Simulation summary

1. MnP-type nickel monogermanide: DFT-PBEsol shear elastic modulus 69 GPa, modulus of elasticity 180 GPa
2. tetragonal Ti4NiC2 (No. 139): DFT-r2SCAN shear elastic modulus 106 GPa, modulus of elasticity 267 GPa
3. Ti3P-type Ta3Ge: DFT-PBEsol shear elastic modulus 82 GPa, modulus of elasticity 219 GPa
4. Ag7PbCr8Zr8S32 (Fmm2): DFT-r2SCAN shear elastic modulus 21 GPa, modulus of elasticity 58 GPa